First-principles data

| Formula | Case | Functional | Remark | ²⁵Mg nuclear quadrupole coupling constant [MHz] | Spin-up minus spin-down electron count in the atom's Voronoi cell [electrons] |
|---|---|---|---|---|---|
| rock-salt MgO | complex of Ti replacing Mg and a vacant Mg site (Ti_{Mg}–Va_{Mg}), charge +1, spin 1/2, about Cs symmetry, nucleus: Mg with 6 O at 2.01 to 2.23 Å, 2.23 Å from the atom with the most spin | r²SCAN on HSE06 geometries | HSE06, which gave the structure, may spread the hole too far | 3.95 | 0.005 |
| β-Si₃N₄ | complex of Mg replacing Si and an O interstitial (Mg_{Si}–Oᵢ), charge -1, spin 1/2, about Cs symmetry, nucleus: Mg with 4 N at 1.91 to 2.22 Å and 1 O at 2.25 Å, part of the defect, 2.25 Å from the atom with the most spin | DD-PBE0 on HSE06 geometries | - | 26.7 | 0.008 |
| sapphire (Al₂O₃) | complex of Ga replacing Al and Mg replacing Al (Ga_{Al}–Mg_{Al}), charge +1, spin 1, about C1 symmetry, nucleus: Mg with 6 O at 1.94 to 2.34 Å, part of the defect, 2.34 Å from the atom with the most spin | r²SCAN on HSE06 geometries | - | 10.8 | 0.004 |